gas-phase dissociative electron attachment e⁻ + As(NH2)(OtBu)2 → As(NH2)(OtBu) + OtBu⁻
functional: ωB97M-V//ωB97X-D3(BJ)
remark: not checked against measurements
0 K thermochemical threshold energy: 1.50 eV

pristine Mo(110), band of the N-N stretch of NH2 bonded to Mo and N (mixed with the skeletal bend at Mo bonded to 10 Mo and N; one mode per cell) at the reacting site after the step N2H4 → NHNH2* + H* (N2H4 dissociates at a bond to H), 1.1 nm² cell
functional: rev-vdW-DF2
remark: such values missed their lab check in r2SCAN+rVV10; the product may have lower forms
ν̃_harm: 877 1/cm